Calculations on the point defect Cr_Ga in indium gallium zinc oxide (#10) (Ga and Zn ordered in rows, charge +1, spin 1, about Cs symmetry, nucleus: In with 6 O at 2.16 to 2.27 Å, 3.61 Å from the atom with the most spin) with DD-PBE0 on HSE06 geometries yield a ¹¹⁵In nuclear quadrupole coupling constant of 210 MHz and a spin density integrated over the atom's Voronoi cell of 0.003 electrons.
Calculations on the point defect Zn_In in bixbyite indium sesquioxide (#206) (charge 0, spin 1/2, on the In site with 6 O at a mean 2.19 Å, about C2 symmetry, nucleus: In with 6 O at 2.17 to 2.22 Å, 4.69 Å from the atom with the most spin, mean of 2 alike) with DD-PBE0 on HSE06 geometries (remark: a lower, rearranged state exists) yield a ¹¹⁵In nuclear quadrupole coupling constant of 155 MHz and a spin density integrated over the atom's Voronoi cell of 0.000 electrons.